DFT (r2SCAN) gives Pb2O(SO4) (C2/m) a bulk modulus B of 45 GPa.